Crystal & Case & Method & Remark & Electronic energy of the intermediate relative to the separated reactants (adduct) [kJ/mol] & Electronic energy of the second transition state relative to the separated reactants (Sn-O forms, Si-Sn breaks, O-O breaks and H transfer) [kJ/mol] \\
\hline
the aqueous oxidation of the Si-Sn bond of SiH2(OH)-SnH3 (a cluster model of SiGeSn) by HO2⁻ & 3 further explicit waters, etchant at 1 mol/L, multistep oxidation & ωB97M-V/SMD//B3LYP-D4 & this method missed its lab check & -70.0 & -49.5 \\